MoCa₂SeO₈ (space group I4̄), 1 + 1 superlattice | HSEsol | calculated band gap 5.30 eV